First-principles data

Formula, Space group, Case, Functional, Result
NbAs, P6₃/mmc, -, DFT (PBEsol), lowest zone-centre optic mode frequency (negative when imaginary) 190.5 1/cm
K₂TeCl₃Br₃, R3m, -, PET-OMAD-S+D3(BJ) (machine-learned potential), lowest zone-centre optic mode frequency (negative when imaginary) -43.87 1/cm
beta-MoGe2, I4/mmm, "+1% biaxial strain in the (001) plane, other dimensions held", DFT (PBE), lowest zone-centre optic mode frequency (negative when imaginary) 174.8 1/cm
KNaVNbO₆, Pmmm, using the KNaTaNbO₆ cell parameters, DFT (PBE), lowest zone-centre optic mode frequency (negative when imaginary) -602.8 1/cm
SnSi₂C₃, Imm2, -, PET-MAD-S 1.6 (machine-learned potential), lowest zone-centre optic mode frequency (negative when imaginary) 198.8 1/cm
TiSiC₂, P3m1, +0.5% uniaxial strain parallel to [0001], PET-MAD-S 1.6 (machine-learned potential), lowest zone-centre optic mode frequency (negative when imaginary) 233.8 1/cm
AgAsS₂, R3̄m, -, revPBE+D3, lowest zone-centre optic mode frequency (negative when imaginary) -45.66 1/cm
ordered AlSe₀.₅S₀.₅, P6̄m2, -, PBE+D3(BJ), lowest zone-centre optic mode frequency (negative when imaginary) 24.61 1/cm; average ε_∞ 6.416
Hf3SiNb2N6, P-3m1, -, MACE-MPA-0 (machine-learned potential), lowest zone-centre optic mode frequency (negative when imaginary) -133.3 1/cm
Pt₂AgZn, Pmmm, -, PET-MAD-S 1.6 (machine-learned potential), lowest zone-centre optic mode frequency (negative when imaginary) 72.88 1/cm
fluorite-type CoSi2, Fm-3m, -, DFT (PBEsol), lowest zone-centre optic mode frequency (negative when imaginary) 340.7 1/cm
TaSi₄C₅, R3m, -, GFN1-xTB (tight binding), lowest zone-centre optic mode frequency (negative when imaginary) 69.61 1/cm
1T-Li₂MnO₂, -, +0.5% uniaxial strain parallel to [0001], DFT (PBEsol), lowest zone-centre optic mode frequency (negative when imaginary) 157.5 1/cm
L10 NiFe, -, at a pressure of 3 GPa, DFT (PBEsol), lowest zone-centre optic mode frequency (negative when imaginary) 216.8 1/cm
Au2Ge2Se5, P-3m1, -, PET-OMat-S (machine-learned potential), lowest zone-centre optic mode frequency (negative when imaginary) -70.57 1/cm
Fe₉CoPd₂, P4/mmm, -, MACE-MPA-0 (machine-learned potential), lowest zone-centre optic mode frequency (negative when imaginary) 114.1 1/cm
Pb₂SnTiO₆, P4mm, -, DFT (PBEsol), lowest zone-centre optic mode frequency (negative when imaginary) 26.68 1/cm
ordered Ge₀.₃₇₅Si₀.₆₂₅, Amm2, -0.8% uniaxial strain parallel to [010], SevenNet-l3i5 (machine-learned potential), lowest zone-centre optic mode frequency (negative when imaginary) 91.63 1/cm
LiZnPO₄, Pnma, -, SevenNet-0 (machine-learned potential), lowest zone-centre optic mode frequency (negative when imaginary) 43.11 1/cm
Zn₃CTe, Pmmm, -, MACE-MPA-0 (machine-learned potential), lowest zone-centre optic mode frequency (negative when imaginary) 35.53 1/cm
ordered Sn₀.₅Ge₀.₅O₂, Cmmm, +4.5% uniaxial strain parallel to [100], rigid-ion Morse (force field), lowest zone-centre optic mode frequency (negative when imaginary) 184.7 1/cm
Bi₂O₂Se, I4/mmm, "+3.6% biaxial strain in (110), no Poisson relaxation", DFT (PBEsol), lowest zone-centre optic mode frequency (negative when imaginary) -45.26 1/cm
K₅AgS₃, P6̄2m, "biaxial ε_∥ = +3%, (0001) plane", DFT (PBEsol), lowest zone-centre optic mode frequency (negative when imaginary) 48.71 1/cm
RuCoAl₂, P4/mmm, "biaxial ε_∥ = -2.4%, (001) plane", SevenNet-l3i5 (machine-learned potential), lowest zone-centre optic mode frequency (negative when imaginary) 144.3 1/cm